third transition state in the aqueous cleavage of the Si-N bond of Si(NH2)2F-NH2 (a cluster model of silicon nitride) by acid hydrolysis with H3O⁺, 3 further explicit waters, etchant at 1 mol/L, associative path; at this point: 2 H transfers by B3LYP-D4/C-PCM → Si-N distance (bond to the leaving group) 1.989 Å, magnitude of the imaginary frequency 679 cm-1
gas-phase reaction Sr(NMe2)2 → SrH(NMe2) + MeN=CH2 by r2SCAN-D4//PBE0-D3(BJ) (remark: not checked against measurements; the saddle lies below the separated products) → activation enthalpy at 298 K (one step) 93.1 kJ/mol
surface reaction CH2CHCHO(ads) + O(ads) → CH2CHCO(ads) + OH(ads) on Rh(111) by harmonic transition-state theory on rev-vdW-DF2 (remark: this method missed its lab check on barriers) → log10 of the forward rate constant in s⁻¹ (200 °C, per site at unit coverages) -0.9, log10 of the forward rate constant in s⁻¹ (300 °C, per site at unit coverages) 1.7, log10 of the forward rate constant in s⁻¹ (400 °C, per site at unit coverages) 3.5, log10 of the backward rate constant in s⁻¹ (300 °C, per site at unit coverages) 1.0
a shorted capacitor of wurtzite Al0.67Sc0.33N (0001) between Al(111) electrodes, 8 cation planes thick, ordered alloy with zigzag chains of the rarer cation, fcc Al strained to fit the film, abrupt single-domain model, with 1/3 N removed and 1/3 O added for each outermost cation at its top interface, polarized away from the top interface by PBEsol on r2SCAN+rVV10 geometries (remark: not checked against measurements; an electrode reconstructed in the reference capacitor) → shift of the top interface's electron barrier from the stoichiometric interface's -0.12 eV
the aqueous cleavage of the Si-O bond of Si(OSiH3)2(OH)-OSiH3 (a cluster model of SiO2) by water (helped by acetic acid), 3 further explicit waters, etchant at 1 mol/L, associative path by ωB97M-V/SMD//B3LYP-D4 (remark: this method missed its lab check) → gas-phase electronic part of the Gibbs energy barrier at 25 °C 18.9 kJ/mol, continuum solvation part of the Gibbs energy barrier at 25 °C 4.2 kJ/mol, zero-point part of the Gibbs energy barrier at 25 °C -1.4 kJ/mol, thermal enthalpy part of the Gibbs energy barrier at 25 °C -4.8 kJ/mol, entropic (-TΔS) part of the Gibbs energy barrier at 25 °C 69.0 kJ/mol
O_i defect in amorphous Ga-Zn oxide, cation ratio Ga:Zn = 1:5, site optimized at q = 0 to a peroxide unit, with Zn neighbors 1.93 and 2.08 Å from one O and 1.94 and 1.98 Å from the other by DFT-r2SCAN (remark: a learned potential made the glass; not checked against measurements, and a related check on crystals missed; the RPA puts such levels lower in energy; one site in one model; includes a lasting rearrangement of the glass) → transition level below conduction band (0/-2) 1.01 eV
fluorinated wurtzite ZnO(0001), with 5.6 bridging F per nm², etch step *ZnF2 + *O + HF(g) + H2O(g) → *ZnF2-F + *O-H + H2O(g) (HF splitting its H-F bond over ZnF2 and O, with H2O as the proton's relay), periodic surface cell, 1.08 nm² in area by HSE06-D3(BJ)//r2SCAN+rVV10 (remark: not checked against measurements; a higher saddle may lie on the way; the barrier may be largely the molecule's release from another site; the polar slab has an unscreened field) → activation barrier (from the adsorbed state) 1.39 eV, transition-state energy (relative to the separated reactants) -0.64 eV
bcc Mo(110) / 7.1 N atoms per nm² / bcc W(110) junction, listed bottom to top, strain ≤ 0.3%, close-packed rows parallel by LAK + Landauer transport (remark: the same calculation in r2SCAN missed its lab check on sharp joins of pure metals; an idealized interface) → specific resistance 1.14 fΩ m², mean electron reflection probability (incident from the lower Mo) 61.1 %, mean electron reflection probability (incident from the upper W) 38.1 %, Landauer conductance per area 0.4334 ×10¹⁵ S/m²
gadolinium-doped tetragonal ZrO2 (space group P42/nmc) with Gd on 12.5% of its cation sites and compensating vacancies on 3.12% of its O sites, zero external stress, random alloy modelled by one Zr28Gd4O62 SQS by r2SCAN+rVV10 (remark: this method missed its lab check; a more distorted form of the stress-free polar phase is lower) → energy relative to the polar Pca21 phase -54.9 meV per formula unit
Al(CH3CH(CH2)CH3)2(CH3CH(CH3)O) adsorbed on Al-terminated γ-TiAl(110) by rev-vdW-DF2 (remark: some starts fell apart, so it may be short-lived) → Al-O bond length within the adsorbate 1.90 Å, C-O bond length within the adsorbate 1.47 Å
third transition state in the aqueous cleavage of the Si-O bond of Si(OSiH3)2(OCH3)-OSiH3 (a cluster model of SiO2) by water (helped by H3PO4), 3 further explicit waters, etchant at 1 mol/L, associative path; at this point: H transfer by B3LYP-D4/C-PCM → Si-O distance (bond to the leaving group) 1.641 Å, magnitude of the imaginary frequency 270 cm-1
a-InZnO (In:Zn = 1:1), In atom (bonded to 6 O; to 5 O without the defect; 3.53 Å from the defect) at an O vacancy holding two H (charge 0; as two H on metals; the missing O was bonded to 4 In; nearest metals In at 2.1 Å, In at 2.1 Å, In at 2.3 Å, In at 2.5 Å and In at 3.5 Å) by HSE06 on r2SCAN geometries (remark: such values missed their lab check, which had only other elements; a learned potential made the glass; includes a lasting rearrangement of the glass; the sign means little, as η is near 1) → quadrupole coupling C_Q of ¹¹⁵In -193 MHz
4H-SiC (space group P63mc), Fe on Si's site, 4H polytype, hexagonal (h) Si site, neutral, 1e20 defects/cm³ by r2SCAN + T-matrix and Boltzmann transport (remark: this method missed its lab check) → mean phonon-defect scattering rate (2 THz) 0.12 ns⁻¹, mean phonon-defect scattering rate (3 THz) 0.72 ns⁻¹, mean phonon-defect scattering rate (4 THz) 3.0 ns⁻¹, mean phonon-defect scattering rate (6 THz) 63 ns⁻¹, mean phonon-defect scattering rate (8 THz) 130 ns⁻¹, mean phonon-defect scattering rate (12 THz) 68 ns⁻¹
amorphous In-Ga-Zn oxide (In:Ga:Zn = 1:1:4), O atom (bonded to 1 In and 3 Zn at 1.94 to 2.13 Å), defect-free, quenched sample 4 by HSE06 on r2SCAN geometries (remark: such values missed their lab check; a learned potential made the glass) → quadrupole coupling C_Q of ¹⁷O -3.45 MHz
CF4 adsorbed on Si(111), with one CH3 on each top Si atom, coverage 0.87 per nm², intact by r2SCAN+rVV10 → shortest nonbonded distance from adsorbate F to surface H 2.74 Å, largest change in C-F bond length on adsorption -0.001 Å
gaseous Fe(OH)(Me-amd), name: (N,N'-dimethylacetamidinato)(hydroxo)iron by PBE0-D3(BJ)//ωB97X-D3(BJ) (remark: not checked against measurements) → vertical ionization energy 7.13 eV, adiabatic ionization energy 6.97 eV, adiabatic electron affinity (the anion is rearranged) 0.14 eV, anion vertical detachment energy (the anion is rearranged) 0.88 eV
diffusion of the Si self-interstitial along the (114)[1-10] symmetric tilt grain boundary in C11b MoSi2 by DFT-PBEsol (remark: not checked against measurements) → segregation energy from the same defect in bulk MoSi2 (negative if bound) -3.79 eV
clean GaAs(110) slab, C atom (in C2H6N; bonded to 3 H and N; one of 2 alike) of the adsorbed product of the step Hf(NMe2)4 → Hf(NMe2)3* + NMe2*, surface concentration Γ = 0.74 nm⁻² by PBEsol ΔSCF on r2SCAN+rVV10 geometries (remark: not checked against measurements; the product may have lower forms) → core-level C 1s binding-energy shift (relative to C bonded to 3 H and N in gaseous Hf(NMe2)4) -0.95 eV
orthorhombic Al2Ti (space group Cmmm), titanium interstitial (Ti_{i}), with lattice parameters ordered a < b by DFT-PBEsol (remark: not checked against measurements) → effective formation energy (stoichiometric crystal at 300 °C) 4.17 eV
the gas-phase ion-pair formation e⁻ + SnF2(NH2) → SnF2⁻ + NH2⁺ + e⁻ by CCSD(T)//ωB97X-D3(BJ) (remark: not checked against measurements) → thermochemical threshold energy at 0 K 11.08 eV
gaseous MnMe(CO)3⁺, sextet, cation of: tricarbonyl(methyl)manganese by ωB97X-D3(BJ) (remark: a ground state's spin is unsure) → shortest Mn-C distance (center to ligand) 2.018 Å, longest Mn-C distance (center to ligand) 2.343 Å, smallest C-Mn-C angle 100 degrees, largest C-Mn-C angle 118 degrees
unmodified Cu2O (111) surface, ordered monolayer of the phosphonic acid C11H25O3P (R-PO(OH)2 → RPO3H* + H*, R = undecyl, H* on a surface anion) by rev-vdW-DF2 (remark: not checked against measurements; a non-stoichiometric surface may be more stable; a small difference, which magnifies errors; at one density or more, not every molecule is bonded to the surface; at one density or more, protons moved, so the layer isn't quite the equation's product; at one density or more, includes a rearrangement of the surface) → reaction energy per added molecule (on going from 3.23 to 4.84 per nm², negative if favourable) -2.3 eV
AlMe2Cl adsorbed on bare α-MoO3(010), not dissociated, surface concentration 0.77E14 cm-2 by r2SCAN+rVV10 (remark: the gap nearly closes, so it's sensitive to the cell and method; at best metastable, as a reacted form is lower in r2SCAN+rVV10) → net Bader charge on the adsorbate 0.23 e, vacuum level shift on adsorption 0.14 eV
β-trisilicon tetranitride, phosphorus-on-nitrogen substitution (P_{N}), 6h N site, charge +1, 1 unpaired electron, no free-carrier scattering, 1e20 defects/cm³ by PBEsol (partly with r2SCAN force constants) + T-matrix and Boltzmann transport (remark: the same calculation in r2SCAN missed its lab check on dopants that give free carriers; the defect's scattering is probably a little low; leaves out scattering by the defect's spin or reorientation; this method makes the pure crystal's conductivity far too high; rough, as an atom is too loosely held to be harmonic) → mean phonon-defect scattering rate (2 THz) 22 ns⁻¹, mean phonon-defect scattering rate (3 THz) 100 ns⁻¹, mean phonon-defect scattering rate (4 THz) 160 ns⁻¹, mean phonon-defect scattering rate (6 THz) 100 ns⁻¹, mean phonon-defect scattering rate (8 THz) 120 ns⁻¹, mean phonon-defect scattering rate (12 THz) 130 ns⁻¹
hydrogenated a-SiC containing 42 atom % H (Si40C44H60 supercell), reaction Si-Si + H2 → Si-H + H-Si of one molecule with one Si-Si bond, at one 2.29 Å bond picked for a low transition state, with the attacked Si bonded to 2 C and 2 Si, and the leaving Si to 1 H, 2 C and 1 Si at angles of 94°, 107° and 116° to the bond by r2SCAN on r2SCAN+rVV10 geometries (remark: barely checked against measurements; the glass is a bond-switching model; other bonds change too; probably about 0.2 eV too low, to judge by coupled cluster on molecules) → transition-state energy (relative to the free gas and the empty glass) 1.65 eV, activation barrier (from the molecule's lowest state beside the bond) 1.43 eV
clean Mo(110), reaction [C4H9O3P]H* + MoOCl4 → [C4H9O3P]MoOCl3* + HCl at a full inhibitor layer of butylphosphonic acid (bound by BuPO3H2 → PC4H10O3* + ½ H2; 5.9 per nm²), less one molecule per cell,, A = 1.54 nm², P = 10 Pa by transition-state theory on optB88-vdW//r2SCAN+rVV10 (remark: not checked against measurements; each molecule is taken to wait as the bound ion; from a constrained structure, not a true saddle; its electronic state is in doubt; the adsorbed precursor is ionized, so this holds only at about one per cell; the reference layer relaxed to a lower form; with estimated vibrations) → log10 of the rate constant of the reaction from the adsorbed state in s⁻¹ (400 °C) -13.5
the gas-phase dissociative ionization e⁻ + InCl3(OMe2) → InCl2(OMe2) + Cl⁺ + 2 e⁻ by ωB97M-V//ωB97X-D3(BJ) (remark: not checked against measurements) → thermochemical threshold energy at 0 K 16.98 eV
a bilayer of α-In2Se3 (fourfold side down) on α-In2Se3 (fourfold side up) in AcBbA BcCaB stacking, at -2% biaxial strain, sites lettered from the bottom, anions in capitals by r2SCAN+rVV10 (remark: not checked against measurements; a layer's own planes slip at some shifts, so it may keep its form only by symmetry) → valence band maximum relative to the vacuum above (at 0.22 of the way from Γ to M) -6.565 eV, share of the valence band maximum on layer 1 from the bottom 3 %, share of the valence band maximum on layer 2 from the bottom 97 %, conduction band minimum relative to the vacuum above (at Γ) -5.609 eV, share of the conduction band minimum on layer 1 from the bottom 49 %, share of the conduction band minimum on layer 2 from the bottom 51 %
a-Si:H with 10 at.% H (H12Si108 model), reaction Si-H + H2 → Si-H + H2 of one molecule with one Si-H bond, for a typical Si–H bond of 1.5 Å, d(Si–H) = 1.50 Å and d(Si–Si) = 2.38, 2.39, 2.41 Å at the attacked Si, departing H coordinated to 1 Si by r2SCAN+rVV10 (remark: a learned potential made the glass; other bonds change too; some cells of the glass have a lower form) → zero-point correction to the transition-state energy (relative to the free gas and the empty glass) 0.05 eV
gaseous ZnCl2(NHMe2), name: dichloro(dimethylamine)zinc by ωB97X-D3(BJ) → zero-point energy 2.678 eV
a-SiO2 (4.1 OH/nm²), bis(acetylacetonato)dicarbonylruthenium adsorbed on a full inhibitor layer of (dimethylamino)trimethylsilane (bound by SiMe3(NMe2) + H* → SiC3H9* + C2H7N; 2.8 per nm²), 1.45 nm² of surface per supercell by ωB97M-V//r2SCAN+rVV10 (remark: not checked against measurements; one patch of a glass that a learned potential made; the slab has a lower form) → molecular adsorption energy (negative if bound) -0.94 eV
perovskite-phase SrTiO3 with La occupying 2 of the Sr sites and Al occupying 2 of the Ti sites in 8 formula units, one quasi-random cell, stress-free, space group Amm2, pseudocubic axes a ≤ b ≤ c, single domain at 0 K and fixed strain by DFT (LDA) (remark: the same calculation in r2SCAN+rVV10 missed its lab check; functionals disagree on whether it's polar; omits the quantum motion that keeps real SrTiO3 non-polar) → lowest principal static permittivity 73.3, middle principal static permittivity 105, highest principal static permittivity 186